First-principles data

strontia (SrO) (space group P6_3/mmc), lattice fixed to that of BaO by GGA-PBEsol (remark: doubtful: two programs disagree under PBEsol) => lowest optical-branch frequency at the BZ center (negative for an imaginary mode) -50.55 cm⁻¹
Ag1 H6 Na1 Pt1 (space group P312) by GGA-PBEsol => lowest optical-branch frequency at the BZ center (negative for an imaginary mode) 36.53 cm⁻¹, direction-averaged optical dielectric constant 4.683, polarization-averaged long-wavelength refractive index 2.164, birefringence (n_e − n_o) -0.540
Os1 P4 Si4 (space group P1), -1.5% [010] uniaxial strain by GGA-PBEsol => lowest optical-branch frequency at the BZ center (negative for an imaginary mode) 179.1 cm⁻¹, direction-averaged optical dielectric constant 15.19, polarization-averaged long-wavelength refractive index 3.897
gallium orthoniobate (GaNbO4) (space group I-4) by GGA-PBEsol => lowest optical-branch frequency at the BZ center (negative for an imaginary mode) 28.59 cm⁻¹, direction-averaged optical dielectric constant 2.444, polarization-averaged long-wavelength refractive index 1.563, birefringence (n_e − n_o) 0.000
C1 N4 Nb3 Ti2 (space group P-6m2) by GGA-PBEsol => lowest optical-branch frequency at the BZ center (negative for an imaginary mode) 85.58 cm⁻¹, phonon-limited in-plane resistivity ρ_ab at 300 K 85.52 uOhm cm, phonon-limited resistivity along the c axis at 300 K 161.6 uOhm cm, total EPC strength λ 0.891, electronic MFP λ_e (T = 300 K) 3.115 nm
Si5C3Ge2 (space group I-4m2), +1.6% biaxial strain in the (001) plane by PET-OMAD-S (machine-learned potential) => lowest optical-branch frequency at the BZ center (negative for an imaginary mode) 75.81 cm⁻¹
In1 Na2 Pb1 (space group F-43m) by DFT-LDA => lowest optical-branch frequency at the BZ center (negative for an imaginary mode) 75.50 cm⁻¹
Mg5STe4 (space group Imm2) by r²SCAN => lowest optical-branch frequency at the BZ center (negative for an imaginary mode) 41.52 cm⁻¹, direction-averaged optical dielectric constant 4.819, polarization-averaged long-wavelength refractive index 2.195
Ga2 Ge1 Zr1 (space group P4/mmm) by DFT-LDA => lowest optical-branch frequency at the BZ center (negative for an imaginary mode) 34.98 cm⁻¹
Heusler MnIr2Al (space group Fm-3m) by AM05 => lowest optical-branch frequency at the BZ center (negative for an imaginary mode) 155.2 cm⁻¹
I4 Mg1 Rb2 (space group I4/mmm) by r²SCAN => lowest optical-branch frequency at the BZ center (negative for an imaginary mode) 28.04 cm⁻¹, direction-averaged optical dielectric constant 3.121, polarization-averaged long-wavelength refractive index 1.767, birefringence (n_e − n_o) -0.027
Hg2MgZn3S6 (space group Cm) by HSE => lowest optical-branch frequency at the BZ center (negative for an imaginary mode) 26.07 cm⁻¹
Cl6 Cs2 Hg1 Sr1 (space group Fm-3m) by PET-MAD-S 1.6+D3(BJ) (machine-learned potential) => lowest optical-branch frequency at the BZ center (negative for an imaginary mode) -60.47 cm⁻¹
chalcostibite copper antimony disulphide (space group Pnma) by r²SCAN => lowest optical-branch frequency at the BZ center (negative for an imaginary mode) 35.16 cm⁻¹
FePdCu2 (space group P4mm), +2% uniaxial strain along [100], other dimensions held by r²SCAN => lowest optical-branch frequency at the BZ center (negative for an imaginary mode) 111.3 cm⁻¹
defect chalcopyrite ZnGa2Se4 (space group I-4) by GGA-PBEsol => lowest optical-branch frequency at the BZ center (negative for an imaginary mode) 77.96 cm⁻¹, average lattice thermal conductivity at 300 K 6.844 W m-1 K-1, in-plane (⊥ c) lattice thermal conductivity at 300 K 6.228 W m-1 K-1, κ_ph ∥ c at 300 K 8.076 W m-1 K-1, average lattice thermal conductivity of the isotopically pure crystal at 300 K 7.042 W m-1 K-1